Within WC, TiSi2-type TiGe2 ((010) biaxial strain, ε = -0.5%) is found to have a calculated bandgap energy of 0.00 eV. Experiment gives unstrained TiGe2 (Fddd) a band gap of 0 eV (metallic, no gap).